Simulation summary

* As5P3 in P3m1, No. 156, +3% uniaxial strain along [11-20]: vdW-DF-cx calculated band gap 0.00 eV
* ordered Ba0.25Sr0.5Ca0.25Se in P2/m, No. 10: AM05 calculated band gap 1.99 eV